Simulation summary

compound  functional  remark  result
reaction SiBr* + H* → HBr* + Si* on Si/Ti-terminated C54-TiSi2(131) (axes a < b < c)  rev-vdW-DF2  the saddle is mainly another motion than the bond's breaking  length of the breaking Si-Br bond in the transition state 3.71 angstrom; Br···H distance in the TS geometry (bond making) 1.49 angstrom; abs(ν_imag) at the TS, rigid slab 240 cm^-1; net Bader charge of the adsorbate at the transition state -0.27 e; zero-point energy correction to the forward activation energy -0.03 eV
dissociation of adsorbed SiBr3CH3 into SiBr2CH3* and Br* on Si-terminated t-WSi2(112) (tetragonal)  rev-vdW-DF2  -  length of the breaking Si-Br bond in the transition state 2.35 angstrom; abs(ν_imag) at the TS, rigid slab 52 cm^-1; net Bader charge of the adsorbate at the transition state -0.27 e; zero-point energy correction to the forward activation energy -0.03 eV
dissociation of adsorbed SiBr2I2 into SiBrI2* and Br* on Si-terminated t-MoSi2(112) (tetragonal)  rev-vdW-DF2  the barrier may be far too high, as the path may not begin at the reactant's lowest pose; the saddle is mainly another motion than the bond's breaking  length of the breaking Si-Br bond in the transition state 2.28 angstrom; abs(ν_imag) at the TS, rigid slab 67 cm^-1; net Bader charge of the adsorbate at the transition state -0.36 e; zero-point energy correction to the forward activation energy 0.01 eV
dissociation of adsorbed SiBr2CH3 into adsorbed SiBrCH3 and Br on W(110)  rev-vdW-DF2  further bonds break past the saddle  length of the breaking Si-Br bond in the transition state 2.69 angstrom; abs(ν_imag) at the TS, rigid slab 39 cm^-1; net Bader charge of the adsorbate at the transition state -0.60 e; zero-point energy correction to the forward activation energy -0.07 eV
surface decomposition of SiBr3CH3* to SiBr2CH3* + Br* on the Si termination of Mo3Si(110)  rev-vdW-DF2  DFT didn't follow the whole path  length of the breaking Si-Br bond in the transition state 2.36 angstrom; abs(ν_imag) at the TS, rigid slab 84 cm^-1; net Bader charge of the adsorbate at the transition state -0.18 e; zero-point energy correction to the forward activation energy -0.01 eV
SiHBr3* → SiHBr2* + Br* on Si-terminated TiSi(210) (b < c < a)  rev-vdW-DF2  it probably has a faster way to split  length of the breaking Si-Br bond in the transition state 2.96 angstrom; abs(ν_imag) at the TS, rigid slab 34 cm^-1; net Bader charge of the adsorbate at the transition state -1.02 e; zero-point energy correction to the forward activation energy 0.01 eV
surface decomposition of SiBrCH3* to SiCH3* + Br* on the Si termination of NbSi2(10-12)  rev-vdW-DF2  the saddle has no imaginary mode on a rigid slab; the surface itself rearranges  length of the breaking Si-Br bond in the transition state 2.80 angstrom; net Bader charge of the adsorbate at the transition state -0.34 e; zero-point energy correction to the forward activation energy -0.01 eV
surface decomposition of SiBrCl* to SiCl* + Br* on the Si termination of TaSi2(10-12)  rev-vdW-DF2  -  length of the breaking Si-Br bond in the transition state 2.60 angstrom; abs(ν_imag) at the TS, rigid slab 48 cm^-1; net Bader charge of the adsorbate at the transition state -0.42 e; zero-point energy correction to the forward activation energy -0.02 eV